LDA on r2SCAN+rVV10 geometries run on vacuum-separated ZrO2 (011) slab containing 3 cation planes and constructed from the nonpolar orthorhombic structure (space group Pbcn), clean slab, indexed to a 5.0 × 5.6 × 5.2 Å bulk cell (remark: not checked against measurements; the Pbcn crystal isn't quite a minimum; the film left that phase as it relaxed, and what it became depends on the search) finished: surface excess energy per unit area relative to the parent crystal, averaged over both sides = 1.496 J m⁻², relative energy ΔE referenced to monoclinic P21/c bulk = 1394.1 meV per cation, absolute electrostatic potential energy difference between the vacuum regions on either side of the slab = 0.00 eV
r2SCAN+rVV10 run on free-standing (001) slab of polar orthorhombic (Pca21) Hf0.5Zr0.5O2 with 6 cation layers, polar axis ∥ c, alternating Hf/Zr planes, 2 HF added per face per 26 Å², +/− faces from as-cut P (remark: not checked against measurements; the film left that phase as it relaxed, and what it became depends on the search) finished: slab energy in excess of the bulk crystal and free HF at 0 K, divided by the total area of both surfaces = -1.012 J m⁻², energy above the monoclinic bulk (space group P21/c), with HF referenced to the free molecule at 0 K = -239.2 meV per cation
r2SCAN on r2SCAN+rVV10 geometries run on substrate-free HfO2 film 3 cation layers thick, cut parallel to the (011) plane of the antipolar Pbca crystal, clean slab, indexed to a 10.0 × 5.2 × 5.0 Å bulk cell (remark: not checked against measurements; the film left that phase as it relaxed, and what it became depends on the search) finished: surface excess energy per unit area relative to the parent crystal, averaged over both sides = 1.422 J m⁻², relative energy ΔE referenced to monoclinic P21/c bulk = 1114.6 meV per cation, absolute electrostatic potential energy difference between the vacuum regions on either side of the slab = 0.00 eV